DFT results

[rev-vdW-DF2] reaction cyclo[CH(SiH3)CHCHCHCH]* → (Cp)* + SiH3* on Si/Ti-terminated C54-TiSi2(131) (axes a < b < c): Si-C distance in the transition state (breaking bond) = 2.54 Å, magnitude of the transition state's imaginary frequency (rigid slab) = 282 cm-1, net Bader charge on the adsorbate in the transition state = -1.45 e, zero-point correction to the forward barrier = -0.07 eV
[rev-vdW-DF2] fragmentation of the cyclic adsorbate CH(SiH)CHCHCHCH into Cp and SiH adspecies on the silicon-terminated (112) facet of tetragonal MoSi2 (remark: the saddle has no imaginary mode on a rigid slab): Si-C distance in the transition state (breaking bond) = 2.24 Å, net Bader charge on the adsorbate in the transition state = -0.42 e, zero-point correction to the forward barrier = -0.04 eV
[rev-vdW-DF2] decomposition of adsorbed cyclic CH(SiI2)CHCHCHCH to adsorbed cyclopentadienyl and adsorbed SiI2 on the silicon-terminated (011) surface of PtSi (axes ordered b < a < c): Si-C distance in the transition state (breaking bond) = 2.17 Å, magnitude of the transition state's imaginary frequency (rigid slab) = 64 cm-1, net Bader charge on the adsorbate in the transition state = -0.86 e, zero-point correction to the forward barrier = -0.09 eV
[rev-vdW-DF2] surface reaction cyclo[CH(SiCl3)CHCHCHCH]* → (C5H5)* + SiCl3* over the Si-terminated (10-12) plane of NbSi2: Si-C distance in the transition state (breaking bond) = 2.02 Å, magnitude of the transition state's imaginary frequency (rigid slab) = 72 cm-1, net Bader charge on the adsorbate in the transition state = -1.06 e, zero-point correction to the forward barrier = -0.08 eV
[rev-vdW-DF2] transfer of SiI2 from adsorbed cyclo[CH(SiI2)CHCHCHCH] to the Ni-terminated (100) face of δ-Ni2Si (axis order b < a < c) to leave adsorbed Cp: Si-C distance in the transition state (breaking bond) = 2.61 Å, magnitude of the transition state's imaginary frequency (rigid slab) = 168 cm-1, net Bader charge on the adsorbate in the transition state = -0.15 e, zero-point correction to the forward barrier = -0.05 eV
[rev-vdW-DF2] scission of surface-bound Si(CH3)2(OH) into surface-bound Si(CH3)(OH) and CH3 on Mo(110): Si-C distance in the transition state (breaking bond) = 2.21 Å, magnitude of the transition state's imaginary frequency (rigid slab) = 274 cm-1, net Bader charge on the adsorbate in the transition state = -0.55 e, zero-point correction to the forward barrier = -0.05 eV
[rev-vdW-DF2] surface reaction cyclo[CH(SiH3)CHCHCHCH]* → (C5H5)* + SiH3* over the Si-terminated (111) plane of NiSi2: Si-C distance in the transition state (breaking bond) = 2.20 Å, magnitude of the transition state's imaginary frequency (rigid slab) = 244 cm-1, net Bader charge on the adsorbate in the transition state = -0.39 e, zero-point correction to the forward barrier = -0.05 eV
[rev-vdW-DF2] reaction [CH3][N]1[SiH]2[N]([CH3])[C]12[CH3]* → cyclo[C(CH3)N(CH3)SiHN(CH3)]* on Ir(111) (remark: it probably has a faster way to split; further bonds break past the saddle): Si-C distance in the transition state (breaking bond) = 2.57 Å, magnitude of the transition state's imaginary frequency (rigid slab) = 124 cm-1, net Bader charge on the adsorbate in the transition state = 0.69 e, zero-point correction to the forward barrier = 0.02 eV
[rev-vdW-DF2] the reaction cyclo[CH(SiI)CHCHCHCH]* → (Cp)* + SiI* on Ru/Si-terminated CsCl-type RuSi(110): Si-C distance in the transition state (breaking bond) = 2.55 Å, magnitude of the transition state's imaginary frequency (rigid slab) = 64 cm-1, net Bader charge on the adsorbate in the transition state = -0.28 e, zero-point correction to the forward barrier = -0.02 eV
[rev-vdW-DF2] surface reaction cyclo[CH(SiCl3)CHCHCHCH]* → (C5H5)* + SiCl3* over the Si-terminated (110) plane of Mo3Si: Si-C distance in the transition state (breaking bond) = 2.30 Å, magnitude of the transition state's imaginary frequency (rigid slab) = 195 cm-1, net Bader charge on the adsorbate in the transition state = -1.07 e, zero-point correction to the forward barrier = -0.05 eV
[rev-vdW-DF2] surface reaction cyclo[CH(SiH2)CHCHCHCH]* → (C5H5)* + SiH2* over the Si-terminated (10-12) plane of TaSi2: Si-C distance in the transition state (breaking bond) = 2.50 Å, magnitude of the transition state's imaginary frequency (rigid slab) = 226 cm-1, net Bader charge on the adsorbate in the transition state = -0.90 e, zero-point correction to the forward barrier = -0.07 eV
[rev-vdW-DF2] decomposition of adsorbed cyclic CH(SiCl2)CHCHCHCH to adsorbed cyclopentadienyl and adsorbed SiCl2 on the silicon-terminated (011) surface of IrSi (axes ordered b < a < c): Si-C distance in the transition state (breaking bond) = 2.56 Å, magnitude of the transition state's imaginary frequency (rigid slab) = 322 cm-1, net Bader charge on the adsorbate in the transition state = -0.41 e, zero-point correction to the forward barrier = -0.07 eV
[rev-vdW-DF2] bond scission in cyclo[CH(SiH3)CHCHCHCH]* giving (Cp)* and SiH3* on the Si-terminated (210) facet of TiSi (cell edges b < c < a): Si-C distance in the transition state (breaking bond) = 2.96 Å, magnitude of the transition state's imaginary frequency (rigid slab) = 34 cm-1, net Bader charge on the adsorbate in the transition state = -0.74 e, zero-point correction to the forward barrier = -0.06 eV
[rev-vdW-DF2] reaction cyclo[CH(SiCl2)CHCHCHCH]* → (Cp)* + SiCl2* on Si-terminated ZrSi2(021) (axes c < a < b): Si-C distance in the transition state (breaking bond) = 2.33 Å, magnitude of the transition state's imaginary frequency (rigid slab) = 71 cm-1, net Bader charge on the adsorbate in the transition state = -0.81 e, zero-point correction to the forward barrier = -0.01 eV
[rev-vdW-DF2] scission of surface-bound SiH(CH3)3 into surface-bound SiH(CH3)2 and CH3 on Co(0001) (remark: it probably has a faster way to split): Si-C distance in the transition state (breaking bond) = 2.11 Å, magnitude of the transition state's imaginary frequency (rigid slab) = 256 cm-1, net Bader charge on the adsorbate in the transition state = -0.16 e, zero-point correction to the forward barrier = -0.09 eV
[rev-vdW-DF2] reaction cyclo[CH(SiH2)CHCHCHCH]* → (Cp)* + SiH2* on Ni/Si-terminated NiSi(010) (axes b < a < c): Si-C distance in the transition state (breaking bond) = 2.46 Å, magnitude of the transition state's imaginary frequency (rigid slab) = 255 cm-1, net Bader charge on the adsorbate in the transition state = -1.28 e, zero-point correction to the forward barrier = -0.08 eV